At the r²SCAN level, LaPd6P4 in P-6m2 shows an absorption cross section per unit volume of a small sphere in water from 400 to 700 nm of 18 μm²/μm³ and an absorption cross section per unit volume of a small sphere in water from 700 to 1350 nm of 6.9 μm²/μm³.

At the r²SCAN level, W2LuCsO8 in P2/c, #13 shows a density of states effective mass for electrons of 5.2 m0, a 300 K effective density of conduction-band states N_C of 3e+20 cm^-3, an energy distance from the lowest conduction band to the next of 0.16 eV, a hole effective mass m_h* of 11 m0, a m*_DOS,h of 11 m0 and a valence-band effective DOS at 300 K of 9.1e+20 cm^-3.

At the r²SCAN level, AlPd4La2Si3 in P-4m2, #115 shows a heat of formation of -0.95 eV atom⁻¹.

At the r²SCAN level, TaCs2Te3O12 in R-3m, #166 shows a DOS at E_F with SOC of 0.15 per eV per atom.

According to r²SCAN, EuLaNaF6 in P3, #143 has a magnetic moment per atom of 0.78 μ_B/atom.

At the r²SCAN level, In2Ag2MgBa in P-3m1, #164 shows a bare intraband plasma frequency ħω_p of 4.75 eV, a minimum unscreened plasma energy over polarizations of 1.95 eV, a first (lowest) plasmon energy of 8.79 eV, a plasmonic figure of merit −ε′/ε″ at 633 nm of 0.31, an opaque-surface solar absorptance α_sol of 39 % and a visible transmittance T_vis at a film thickness of 10 nm of 28 %.

At the r²SCAN level, LiLaOS in P4/nmm shows a S 3p PDOS per atom integrated over occupied states of 5.1 and a barycentre of the filled part of the S 3p band referenced to the valence band edge E_v of -1.19 eV.

At the r²SCAN level, SrCa4Sn15 in P4/mmm shows a real dielectric function ε_1(633 nm) of -32 and an imaginary part of the dielectric function at 633 nm of 21.

According to r²SCAN, lutetium trifluoride (LuF3) in P-3m1, #164 has a density of states effective mass for electrons of 0.53 m0, a 300 K effective density of conduction-band states N_C of 9.6e+18 cm^-3, an energy distance from the lowest conduction band to the next of 1.10 eV, a hole effective mass m_h* of 2.5 m0, a m*_DOS,h of 4.0 m0 and a valence-band effective DOS at 300 K of 2e+20 cm^-3.

At the r2SCAN+U level, NpLiKBr5 in C2/c, #15 shows a Bader partial charge averaged over K sites of 0.88 e, a Bader partial charge averaged over Li sites of 0.90 e, a Bader partial charge averaged over Np sites of 2.01 e and a Bader partial charge averaged over Br sites of -0.76 e.

At the r²SCAN level, InPd2Sc6 in Immm, #71 shows a mean atomic volume of 21.8 A^3/atom.

At the r²SCAN level, ZnRuNiGe in F-43m, #216 shows a heat of formation of -0.17 eV atom⁻¹.

According to r2SCAN+rVV10, PaPo2 in Immm, #71 has a ρλ product along the least favorable axis of 917 ×10⁻¹⁶ Ω m².

At the r²SCAN level, Mg2Ga in P-62c shows a real dielectric function ε_1(633 nm) of -21 and an imaginary part of the dielectric function at 633 nm of 46.

According to r2SCAN+rVV10 shifted to the HSE06 gap, Ga2Te2S in Cc, #9 has a computed E_onset − E_g of 0.14 eV, an E_onset (direct absorption, α = 10/μm) of 2.49 eV, an α at 589 nm (direct transitions only) of 2.5 per μm and an ideal solar cell efficiency η (thickness L = 0.5 μm, direct absorption) of 23.5 %.

According to r2SCAN+rVV10, BiHf in Pmmn, #59 has a bulk modulus of 47 GPa.